DFT results

Within DFT-HSE06, a Co interstitial defect (Co<sub>i</sub>) in alpha-Al<sub>2</sub>O<sub>3</sub> (R-3c, no. 167) (charge 0, spin 1/2, about C1 symmetry, nucleus: Co with 4 O at 1.91 to 2.24 Å and 1 Al at 2.07 Å, part of the defect and with the most spin) (remark: transition-metal guests' couplings missed their lab check; this charge is never the stable one; the orbital term is left out, and may be large) is found to have a smallest-magnitude principal value of the ⁵⁹Co hyperfine tensor of -288 MHz, a principal component of A(⁵⁹Co) with intermediate magnitude of -425 MHz, a ⁵⁹Co A-tensor principal component (largest in magnitude) of -850 MHz and a core contribution to the ⁵⁹Co Fermi-contact hyperfine constant of -280 MHz.